Within HSE06@PBE, ordered Cd0.5Hg0.5S (space group P3m1, No. 156) is found to have a calculated smallest direct gap of 1.143 eV.

Rb5SeCl3 (space group P-62m, No. 189) (constrained to the K5SeCl3 lattice) was studied in HSE06@PBE, where its calculated smallest direct gap equals 1.651 eV.

Within DFT (PBEsol), TiZrPb2O6 (space group P4/mmm, No. 123) is found to have a calculated smallest direct gap of 2.200 eV.

Within rev-vdW-DF2, Pb4Sb2S5Te2 (space group R-3m) is found to have a calculated smallest direct gap of 0.209 eV.

cubic K3Sb (external pressure of 0.5 GPa) was studied in DFT (PBEsol), where its calculated smallest direct gap equals 0.982 eV. When K3Sb (cubic, Fm-3m) is measured, the band gap is 1.4 eV (p-type photocathode).

cubic perovskite HfCaO3 (external pressure of 9 GPa) was studied in DFT (r2SCAN), where its calculated smallest direct gap equals 4.651 eV.

Ge2CO2 (space group I-4m2, No. 119) ((001) biaxial strain, ε = -1%) was studied in PBE+D3, where its calculated smallest direct gap equals 1.514 eV.

A sheet of ZnCd2Cl6 (biaxial in-plane strain ε = +3.6%) was studied in PBE+D3, where its calculated smallest direct gap equals 3.868 eV.